Within r2SCAN, Al replacing Y neighboring Si replacing Y (Al_Y–Si_Y) in cubic yttrium oxide (space group Ia-3) (most favourable atomic arrangement for each defect charge) (remark: not checked against measurements) is found to have a relaxation volume in charge state -1 with the Fermi level at the valence band maximum of -8.6 Å³, a relaxation volume at charge -1, Fermi level at the bottom of the conduction band of -13.0 Å³, a min. slope of formation energy vs. (001) biaxial tensile strain across orientational variants of the defect, q = -1, EF = VBM of 43 meV/%, an upper bound over defect orientations of the formation energy change per unit tensile biaxial strain in the (001) plane, charge -1, Fermi level at VBM of 104 meV/%, a rate of change of the formation energy with uniaxial-stress tensile strain along [110], q = -1, Fermi energy at the valence band edge, lowest value over orientations of 3 meV/% and a maximum strain derivative of the defect formation energy over orientations, uniaxial tension along [110], charge state -1, Fermi level at the VBM of 70 meV/%.
An O atom (in C2H5O; bonded to C, and to Si of the surface) of reacted EtOH (split into C2H5O (on Si) and H (on C)) on 4H-SiC slab with a bare (11-20) face (adsorption density 0.93 nm⁻²) was studied in r²SCAN on r²SCAN+rVV10 geometries (remark: other products may be lower), where its Bader atomic charge q(O) in the electronic ground state equals -1.40 e, its Bader charge of O with the core hole (hole charge included) equals -0.81 e and its gain in QTAIM electron population of the adsorbate due to the core hole (exaggerates the charge transfer) equals 0.20.
an intermediate of the gas-phase silylation Mo(CH2CHCH2)Cp(CO)2 + Si2Cl6 → Mo(SiCl3)Cp(CO)2 + SiCl3CH2CHCH2 (singlet, whose only reacting bonds are the old Mo-C and the new Mo-Si, off the path) was studied in ωB97X-D3(BJ), where its S − S(separated reactants) at 298 K and 1 bar equals -192.1 J/(mol K), its length of the additional Mo-Si bond between the two reactants equals 2.55 Å, its MBO(Mo–Si) for the additional bond between reactants 1 and 2 equals 0.75, its length of the additional C-Si bond between the two reactants equals 2.82 Å, its MBO(C–Si) for the additional bond between reactants 1 and 2 equals 0.15 and its sum of Hirshfeld atomic charges Σq over the fragment from reactant 1 equals 0.37 e.
a free-standing (100) film of 6 cation layers cut from β (C2/m) Ga2O3 (indexed on a 12.2 × 3.0 × 5.8 Å cell, 2×1 cell, bare, doped with 1 Al for Ga per 35 Å² cell, dopants in the second cation layer) was studied in PBEsol on r²SCAN+rVV10 geometries (remark: the same calculation in r2SCAN+rVV10 missed its lab check), where its dopant segregation energy referenced to the central layers of the film (negative values favour segregation) equals 0.126 eV per Al.
the decomposition of surface-bound CH3CH2I to surface-bound C2H5 and I on Mo(110) with 3.6 coadsorbed PF3 per nm² (slab cell with a surface area of 1.12 nm²) was studied in harmonic transition-state theory on optB88-vdW//rev-vdW-DF2 (remark: the same calculation in rev-vdW-DF2 missed its lab check on clean surfaces' barriers; any barrier to entering the layer is left out; further bonds break past the saddle), where its log10 γ (reaction probability per gas-phase collision with the surface, no blocking by the layer, 300 °C) equals 0.0.
Within HSE06 ΔSCF on r²SCAN+rVV10 geometries, a surface Al atom (bonded to 3 O, and to N of the adsorbate; 0.2 Å below the adsorbate-free surface's top heavy atom) beside intact adsorbed NH3 on bare, unpassivated amorphous Al2O3 (adsorption density 0.90 nm⁻²) (remark: one small patch, and a learned potential made the glass; its calibration, in a metal, may not carry over) is found to have an Al 2p3/2 core ionization energy (relative to the vacuum level of the surface with no adsorbate, calibrated using one experimental peak) of 79.34 eV.
An In atom (bonded to 6 O; 3.82 Å from the defect) at an O vacancy (charge 0; the missing O was bonded to 3 In and 1 Zn; nearest metals In at 2.1 Å, In at 2.1 Å, Zn at 2.6 Å, In at 2.9 Å and Zn at 3.7 Å) in In-Ga-Zn oxide (amorphous, 10:1:1 metal atomic ratio) was studied in r2SCAN (remark: not checked against measurements; a learned potential made the glass; with the core hole its sign may differ), where its In 1s binding energy shift in the initial-state approximation, relative to the In mean in the pristine film equals -0.01 eV and its change in the atom's initial-state In 1s binding energy on introducing the defect equals -0.20 eV.
Within HSE06 on r²SCAN+rVV10 geometries, zincblende GaN with 8.33% Fe cation substitution (stress-free, Ga44Fe4N48 SQS supercell, one configuration) (remark: this method missed its lab check; an electronic state is unsure) is found to have a theoretical band gap (counting any defect levels) of 2.45 eV.
O replacing As (O_As) in ZB gallium arsenide (spin magnetic moments of 0 and 1 μB in charge states +1 and 0, respectively) was studied in DD-r²SCAN (remark: one charge is never the lowest (negative U); such barriers missed their lab check, and real ones can be far lower), where its electron capture barrier Eb (classical, CCD, initial charge state q = +1) equals 0.01 eV, its Marcus barrier for electron capture in charge state +1 equals 0.00 eV and its Marcus barrier for valence-band hole capture by the 0 charge state equals 0.23 eV.
Within G0W0 from r²SCAN + r²SCAN relaxation energies, Pt on Al's site in InAl7N8 (space group Cm) (an ordered alloy, on the 2a site with 4 N neighbours at a mean 1.91 Å) (remark: spin-orbit coupling matters here, and is left out; less sure for a partly filled d or f shell; an unsure finite-size correction; the host's gap may be too narrow; not converged with the cell's size; not checked against measurements) is found to have a (2-/3-) level relative to the valence band maximum of 4.29 eV.
layered hexagonal (held flat) GaN with Be on 12.5% of the cation sites and Hf on 12.5% of the cation sites (stress-free, one quasi-random Ga36Be6Hf6N48 cell) was studied in r²SCAN+rVV10 (remark: not checked against measurements), where its total energy difference with respect to the wurtzite phase equals 325.4 meV per formula unit.
A Ga atom (bonded to 4 O; 3.37 Å from the defect) at an O vacancy with one H 3.0 Å away (charge -1; as H on metal; the missing O was bonded to 2 Ga and 1 Zn; the metals nearest to the vacant site are Zn at 1.8 Å, In at 2.0 Å, In at 2.5 Å, Ga at 3.3 Å and Ga at 3.5 Å) in In-Ga-Zn oxide (amorphous, 2:3:1 metal atomic ratio) was studied in HSE06 on r²SCAN geometries (remark: such values missed their lab check; a learned potential made the glass; metals trap two of the electrons, and in HSE06 such forms are almost never as stable as charge +1; includes a lasting rearrangement of the glass), where its ⁷¹Ga quadrupolar coupling constant C_Q equals 13.2 MHz.
An N atom (in a molecule with no bond to the surface; bonded to 2 C and Hf; accepting an H bond from N; one of 4 alike) of intact adsorbed Hf(NEtMe)4 on β-Si3N4(0001) with 6.0 NH2 and 6.0 NH per nm² (coverage 0.67 per nm²) was studied in PBEsol ΔSCF on r²SCAN+rVV10 geometries (remark: not checked against measurements), where its XPS chemical shift of N 1s referenced to N bonded to 2 C and one Hf in TEMAHf vapor equals -0.68 eV.
Within DD-PBE0 on HSE06 geometries, Mn replacing Ga neighboring interstitial Li (Mn_Ga–Li_i) in wurtzite gallium nitride (space group P63mc) (charge +1, spin 2, about C1 symmetry, nucleus: Ga with 4 N at 1.89 to 2.01 Å and 1 Li at 2.33 Å, 3.4 Å from the atom with the most spin) (remark: the isotropic part lacks core polarization) is found to have an isotropic hyperfine parameter a(⁶⁹Ga) of 18.5 MHz and an anisotropic part (A∥ − a_iso)/2 of the ⁶⁹Ga hyperfine interaction of 1.02 MHz.
Al replacing Si neighboring F replacing O (Al_Si–F_O) in zircon (ZrSiO4) (most favourable atomic arrangement for each defect charge) was studied in HSE06 (remark: the supercell may bias an open shell's anisotropy; not checked against measurements), where its defect level E(+1/0) − Ev, hydrostatic strain with ΔV/V₀ = -1.5% equals 0.193 eV, its defect level E(+1/0) − Ev, hydrostatic strain with ΔV/V₀ = +1.5% equals 0.227 eV, its ε(+1/0) − E_VBM at -2% biaxial (001) strain equals 0.177 eV, its ε(+1/0) − E_VBM at +2% biaxial (001) strain equals 0.229 eV, its defect level E(+1/0) − Ev in the most stable orientation, uniaxially stressed along [100] to -1% strain equals 0.178 eV and its defect level E(+1/0) − Ev in the most stable orientation, uniaxially stressed along [100] to +1% strain equals 0.193 eV.
Within HSE06, Ag replacing Sn (Ag_Sn) in rutile tin dioxide (space group P42/mnm) (charge -1, spin 1, about D2h symmetry, nucleus: O with 3 Sn at 2.04 to 2.08 Å, 4.69 Å from the atom with the most spin, mean of 2 alike) is found to have a smallest-magnitude principal value of the ¹⁷O hyperfine tensor of -4.07 MHz, a ¹⁷O HFC principal value Aii (second largest in magnitude) of -4.09 MHz, a largest-magnitude principal value of the ¹⁷O hyperfine tensor of -8.27 MHz and an A_iso^core(¹⁷O) of 0.99 MHz.
Within RPBE ΔSCF on r²SCAN+rVV10 geometries, an Al atom (bonded to 3 N, and to 3 Rh of the surface) of intact adsorbed Al(NMe2)3 on bare Rh(111) (coverage 1.01 per nm²) (remark: its lab check passed, but had no case like this; its calibration, in a metal, may not carry over) is found to have an EB(Al 2p3/2) (EF = 0, calibrated to one experimental line) of 73.37 eV.
Within collision-limit rate theory on ωB97M-V//ωB97X-D3(BJ), the gas-phase protolysis Ru(NH2)2Cl2 + NH3 → Ru(NH2)3Cl + HCl (remark: this method missed its lab check on rates; no saddle was found, and the real rate may be far lower; the pair may be trapped as a complex) is found to have a log10 of the upper-bound bimolecular rate constant in cm³/(molecule·s) at 100 °C (high-pressure limit) of -16.1, a log10 of the upper-bound bimolecular rate constant in cm³/(molecule·s) at 200 °C (high-pressure limit) of -14.7, a log10 of the upper-bound bimolecular rate constant in cm³/(molecule·s) at 300 °C (high-pressure limit) of -13.8 and a log10 of the upper-bound bimolecular rate constant in cm³/(molecule·s) at 400 °C (high-pressure limit) of -13.1.
Within r2SCAN, Sc-substituted polar orthorhombic HfO2 with Sc on 12.5% of cation sites and 3.12% of the O sites vacant to compensate it (epitaxially strained to the (111) plane of the polar phase at 0% biaxial strain, in its own lowest-energy orientation, single Hf28Sc4O62 SQS) (remark: not checked against measurements) is found to have a minimum pseudocubic lattice parameter of 5.046 Å, a second-longest pseudocubic lattice parameter of 5.081 Å and a longest cell edge in the pseudocubic setting of 5.213 Å.
Within r²SCAN+rVV10, the band of the antisymmetric C-H stretch of CH3 bonded to C (4 modes per cell) at the reacting site after the step O-SiMe3* + SiH2(NEt2)2 → O-SiH2(NEt2)* + SiMe3(NEt2) (earlier: SiMe3(NMe2) binds at O-H and loses NMe2 as HNMe2) on α-cristobalite SiO2(101) with 4.9 single silanols per nm² (1.6 nm² cell) (remark: such values missed their lab check in r2SCAN+rVV10; the product may have lower forms) is found to have a harmonic band position averaged over modes with intensities as weights of 3098 1/cm, a ν_anh (Morse estimate) of 2970 1/cm and an ω_harm (D in place of H) of 2294 1/cm.
Within r²SCAN+rVV10//rev-vdW-DF2, the reaction CC(O)CO* → CC(C)O* + O* on Ir(100) (remark: the same calculation in rev-vdW-DF2 missed its lab check) is found to have an activation energy from the adsorbed reactant of 1.20 eV.
the reaction Hf(N(CH3)2)2Cp(NH)* + H* → Hf(N(CH3)2)Cp(NH)* + HN(CH3)2* on Hf/N-terminated HfN(100) was studied in rev-vdW-DF2 (remark: this method puts whole depositions too far uphill), where its reaction energy at infinite separation of the adsorbed species equals 0.28 eV.
Within LDA, a (111) superlattice of perovskite BaTiO3 and BaZrO3 (3 and 1 cation planes in turn, stress-free, space group Cm, pseudocubic axes a ≤ b ≤ c) (remark: not checked against measurements; functionals give different space groups) is found to have a mean Ti polar displacement along the a axis of 0.032 Å, an average Ti polar off-centering along b of 0.032 Å and an average polar shift of Ti in the c direction of 0.053 Å.
A surface F atom (bonded to Hf; accepting an H bond from N; 1.7 Å below the adsorbate-free surface's top heavy atom) beside intact adsorbed HNMe2 on amorphous HfO2 surface with F at an areal density of 6.7 atoms/nm² (adsorption density 0.84 nm⁻²) was studied in r²SCAN on r²SCAN+rVV10 geometries (remark: one small patch, and a learned potential made the glass; the surface is metastable, as it has a lower form; a bond of the surface opens), where its Bader atomic charge q(F) in the electronic ground state equals -0.75 e and its Bader charge of F with the core hole (hole charge included) equals 0.02 e.
Within HSE06 on r²SCAN+rVV10 geometries, wurtzite-type Al0.75Sc0.25N with magnesium substituted on 4.17% and zirconium on 4.17% of the cation sites (cell relaxed to zero stress, single Al32Sc12Zr2Mg2N48 SQS, all units switched together via the layered hexagonal phase) (remark: not checked against measurements) is found to have a switching barrier Eb of 86.4 meV per formula unit.
A C atom (bonded to H and 2 C, and to Ru of the surface; one of 4 alike) of intact adsorbed (benzene)(1,3-cyclohexadiene)ruthenium on pristine Ru(0001) (adsorption density 0.99 nm⁻²) was studied in r²SCAN+rVV10 (remark: partly dissociated, with a bond stretched by over 18%), where its internuclear distance of the carbon-hydrogen bond equals 1.09 Å, its smallest bonded C–C distance equals 1.44 Å, its longest C-C bond distance equals 1.49 Å, its carbon–ruthenium bond distance to the surface equals 2.23 Å and its z − z(top heavy atom of the adsorbate-free surface) equals 2.3 Å.
Within r²SCAN on HSE06 geometries, Ga replacing Mg neighboring Na replacing Mg (Ga_Mg–Na_Mg) in magnesium oxide (space group Fm-3m) (charge -1, spin 1/2, about C2v symmetry, nucleus: O with 4 Mg at 2.02 to 2.12 Å, 1 Ga at 2.09 Å and 1 Na at 2.23 Å, 2.09 Å from the atom with the most spin, mean of 2 alike) (remark: this charge is never the stable one) is found to have an e²qQ/h for ¹⁷O of -2.38 MHz and an atomic spin population (Voronoi partitioning) of 0.071 electrons.
The O atom (of those within 4 Å) whose 1s level changes most at an O vacancy (charge 0) in amorphous In-Zn oxide (In:Zn = 5:1) was studied in LAK with a full core hole on r²SCAN geometries (remark: such values missed their lab check; a learned potential made the glass; most sites may ionize in a larger cell; some sites aren't minima in HSE06; some sites include a lasting rearrangement of the glass), where its center of gravity of the O K-edge absorption between 528 and 548 eV, averaged over the 3 sites with 2 In and 2 Zn nearest neighbors (1 eV broadening, calibrated against the experimental ZnO peak) equals 538.47 eV, its center of gravity of the O K-edge absorption from 528 to 548 eV (mean of the 4 sites coordinated to 3 In, 1 eV broadening, energy scale calibrated to the measured ZnO peak) equals 538.34 eV, its center of gravity of the O K-edge absorption between 528 and 548 eV, averaged over the 8 sites with 3 In and 1 Zn nearest neighbors (1 eV broadening, calibrated against the experimental ZnO peak) equals 538.21 eV, its center of gravity of the O K-edge absorption from 528 to 548 eV (mean of the 4 sites coordinated to 4 In, 1 eV broadening, energy scale calibrated to the measured ZnO peak) equals 538.07 eV, its chemical shift of the O K-edge NEXAFS onset from the same atom's defect-free value, mean across 21 sites equals -0.26 eV and its lowest value over 21 sites of the oxygen K-edge X-ray absorption onset shift, referenced to the same atom without the defect equals -0.63 eV.
oxidation of the Ge-Ge bond of cluster-model germanium, Ge(GeH3)3-GeH3, by H2O2 with added HCl in water (3 more explicit waters, c(etchant) = 1 mol/L, etchant preassembled, oxidation in one step) was studied in PBE0-D3(BJ)/SMD//B3LYP-D4 (remark: this method missed its lab check), where its free energy of the pre-reaction complex with respect to the isolated reactants at 25 °C equals 21.8 kJ mol⁻¹, its ΔGTS relative to separated reactants, 2 Ge-O bond formations, Ge-Ge scission and O-O scission, 25 °C equals 128.6 kJ mol⁻¹ and its Gibbs free energy of the product complex relative to the separated reactants at 25 °C equals -314.8 kJ mol⁻¹.
Within r2SCAN, interstitial In in zinc-blende InP (space group F-43m) (net spin 0 μB at charge +3 and 1 μB at charge +2) (remark: such values missed their lab check) is found to have an emission linewidth at 0 K for electron capture by the +3 charge state of 0.15 eV.
The 14 non-hydroxyl O atoms (those within 4 Å of the defect) at interstitial H (charge -1; as a hydroxyl; nearest metals Ga at 2.4 Å, Ga at 2.5 Å, In at 2.6 Å, In at 2.7 Å and Zn at 3.2 Å) in In-Ga-Zn oxide (amorphous, 3:1:2 metal atomic ratio) was studied in r2SCAN (remark: not checked against measurements; a learned potential made the glass; it may ionize in a larger cell; metals trap two of the electrons, and in HSE06 such forms are almost never as stable as charge +1; without the cell's charged background, about 0.2 eV higher per unit of positive charge), where its average initial-state O 1s core-level binding energy shift relative to the same atoms in the defect-free structure equals -0.08 eV.
a shorted capacitor of wurtzite AlN (0001) between Ti-ended TiN(111) electrodes (8 cation planes thick, rock-salt TiN strained to fit the film, abrupt single-domain model, with 1/3 N removed for each outermost cation at its top interface, polarized toward the top interface) was studied in PBEsol on r²SCAN+rVV10 geometries (remark: the same calculation in HSE06 missed its lab check; sensitive to spin), where its electron SBH at the interface on the tail side of the polarization vector equals 1.82 eV, its EC − EF at the interface that the polarisation points towards equals 1.50 eV, its Schottky barrier for holes ΦBp (P away from the contact) equals 2.40 eV and its hole barrier height for polarization directed toward the interface equals 2.71 eV.